DFT results

(111) antiperovskite TlTi$_{3}$C surface
functional: DFT (r2SCAN)
surface energy: 2.2 J/m²

orthorhombic RbSe$_{4}$ (Pbcm, orthorhombic)
functional: hybrid DFT (HSE06)
theoretical least direct gap: 1.68 eV
theoretical band gap with spin-orbit coupling: 1.52 eV